Simulation summary

When the gas-phase dissociative ionization e⁻ + CH2NMe2 → NMe2⁺ + CH2 + 2 e⁻ (parent molecule: dimethylaminomethyl radical) is calculated with ωB97M-V//ωB97X-D3(BJ) (remark: not checked against measurements; a ground state's spin is unsure; the ion is taken intact, though it has a lower isomer), the thermochemical threshold energy at 0 K is 12.95 eV.